Calculations on a P dopant on a B site (PB) in Os₃LuB₂ in P6/mmm, No. 191 (1 in every 12 substituted) with r²SCAN yield an electronic density of states near the Fermi level (within about 0.4 eV) of 0.529 states/eV per atom.
Calculations on a Nb dopant on a W site (NbW) in Mo₂W in P3̄m1, No. 164 (16.7% Nb doping, in-plane biaxial strain of +1.2%, (0001) orientation (pseudocubic {111})) with vdW-DF-cx yield an electronic density of states near the Fermi level (within about 0.4 eV) of 0.550 states/eV per atom.
With vdW-DF, we obtain for Mg₄BaSi₃ in P4/mmm, No. 123 an electronic density of states near the Fermi level (within about 0.4 eV) of 0.145 states/eV per atom.
With GGA-PBEsol, we obtain for an Ag dopant on a Cu site (AgCu) in CuAl₂ in P3̄m1, No. 164 (1 in every 9 substituted) (remark: doubtful) an electronic density of states near the Fermi level (within about 0.4 eV) of 0.254 states/eV per atom.
With SCAN, we obtain for a neutral S-on-Se antisite (SSe) (site 4 of 4) in Pt₃TeSSe₄ in Cm, No. 8 (27-atom simulation cell) (remark: doubtful) an electronic density of states near the Fermi level (within about 0.4 eV) of 0.197 states/eV per atom.
Calculations on a Mo dopant on a Nb site (MoNb) (3-fold site) in NbTa₂N₃ in P3, No. 143 (1 in every 6 substituted) with GGA-PBEsol yield an electronic density of states near the Fermi level (within about 0.4 eV) of 0.166 states/eV per atom.
With GGA-PBEsol, we obtain for a neutral C vacancy (VC) (site 2 of 3) in Nb₂Hf₃C₅ in C2/m, No. 12 (30-atom simulation cell) (remark: doubtful: it relaxed to a cell whose proportions differ from the given one's by over 8%) an electronic density of states near the Fermi level (within about 0.4 eV) of 0.288 states/eV per atom.
Calculations on a neutral In-on-Cu antisite (InCu) in In₄CuAg in I422, No. 97 (24-atom simulation cell) with r²SCAN (remark: doubtful) yield an electronic density of states near the Fermi level (within about 0.4 eV) of 0.360 states/eV per atom.